{"formula": "RbK2TbV2O8", "sg": "P-3m1", "case": "(0001) surface", "xc": "DFT-r2SCAN", "remark": "may be polar", "surface energy [J m-2]": 0.78}
{"formula": "monoclinic ordered In1.875Al0.125TeSe2", "sg": "Cm", "xc": "HSEsol", "ΔH_f [eV atom⁻¹]": -0.58}
{"formula": "tetragonal Sc3ZrO", "sg": "P4/mmm", "xc": "r2SCAN+rVV10", "magnetization M [μB per atom]": 0.00}
{"formula": "(100)-oriented orthorhombic Sr2Sc2O5 surface", "sg": "Pbam", "xc": "DFT-r2SCAN", "surface energy [J m-2]": 1.07}